| Crystal | Space group | System | Functional | Remark | Result |
|---|---|---|---|---|---|
| OZn | P63mc, no. 186 | (0001) I1 intrinsic stacking fault, 2% biaxial compressive strain in the plane | HSE06 on r2SCAN geometries | - | electron potential-energy step across the fault, towards the cation face -0.063 eV |
| gaseous BCl2(py) | - | name: dichloro(pyridine)boron | ωB97M-V//ωB97X-D3(BJ) | not checked against measurements | adiabatic ionisation potential (AIP) 6.01 eV |
| gas-phase ion-pair formation e⁻ + GaCl2(NEtMe) → GaCl(NEtMe)⁺ + Cl⁻ + e⁻ | - | - | ωB97M-V//ωB97X-D3(BJ) | not checked against measurements | thermochemical threshold at 0 K 7.68 eV |
| Mo/Au(111) (single adatom) | - | - | transition-state theory on RPBE with r2SCAN+rVV10's prefactor | the same calculation in r2SCAN+rVV10 missed its lab check on barriers; the prefactor is assumed, and may be tenfold off | exchange rate per path with a surface atom at 25 °C 6.9e+06 s⁻¹; exchange rate per path with a surface atom at 100 °C 8.4e+07 s⁻¹; exchange rate per path with a surface atom at 250 °C 1.5e+09 s⁻¹; exchange rate per path with a surface atom at 400 °C 7.1e+09 s⁻¹ |
| freestanding (001) film of orthorhombic TiO2 (brookite, space group Pbca) with a thickness of 6 cation layers | - | hkl in the 9.2 × 5.4 × 5.1 Å cell setting, 2 HF/50 Å² adsorbed on each face | r2SCAN+rVV10 | not checked against measurements | bond length averaged over cation layer 1 as counted from each of the two surfaces 1.893 Å; bond length averaged over cation layer 2 as counted from each of the two surfaces 1.940 Å; bond length averaged over cation layer 3 as counted from each of the two surfaces 1.943 Å |
| pair of neutral P and Mn atoms in vacuum | - | lowest state found, impact parameter b = 0, vs. Ecm | scalar-relativistic LDA | not checked against measurements | closest-approach distance at 1 eV 1.539 Å; closest-approach distance at 3 eV 1.473 Å; closest-approach distance at 10 eV 1.331 Å; closest-approach distance at 30 eV 1.129 Å; closest-approach distance at 100 eV 0.888 Å; closest-approach distance at 300 eV 0.680 Å |
| amorphous InGaZnO4 (a-InGaZnO4) | - | O atom (bonded to 3 In and 1 Ga; 2.95 Å from the defect) at interstitial H (charge +1; as a hydroxyl; nearest metals Ga at 2.5 Å, In at 2.6 Å, In at 2.8 Å, Zn at 2.8 Å and Ga at 2.8 Å) | r²SCAN | not checked against measurements; a learned potential made the glass; without the cell's charged background, about 0.2 eV higher per unit of positive charge; with the core hole its sign may differ | initial-state O 1s binding energy relative to the average for oxygen in the defect-free film 0.41 eV; O 1s binding energy shift without final-state effects, relative to the same atom in the absence of the defect 0.13 eV |
| methylated a-SiO2 representing SiOCH, with surface densities of 2.8 nm⁻² for Si-CH3 and 1.4 nm⁻² for OH | - | reaction O-H* + Hf(NMe2)4 → O-Hf(NMe2)3* + HNMe2 (Hf(NMe2)4 = tetrakis(dimethylamido)hafnium) at a full inhibitor layer of (dimethylamino)trimethylsilane (bound by SiMe3(NMe2) + H* → SiC3H9* + C2H7N; 0.7 per nm²), 1.45 nm² supercell, gas pressure 10 Pa | transition-state theory on ωB97M-V//r2SCAN+rVV10 | not checked against measurements; from a constrained structure, not a true saddle; one patch of a glass that a learned potential made; the slab may have a lower form; the top may be a constrained point on the way into the layer; with estimated vibrations | log10 of net reaction events per site per second at 150 °C, disregarding competing reactions -2.2; log10 of net reaction events per site per second at 250 °C, disregarding competing reactions -2.8; log10 of net reaction events per site per second at 350 °C, disregarding competing reactions -3.2 |